L12 PdCu3 [Pm-3m]; N12-SX; computed Eg 0.00 eV [experiment: PdCu3 (Fm-3m): band gap = 0 eV (a metal, no gap)]
PbBiSbB2O7 [R3], on the lattice of BaBiSbB2O7; hybrid DFT (HSE06); computed Eg 3.13 eV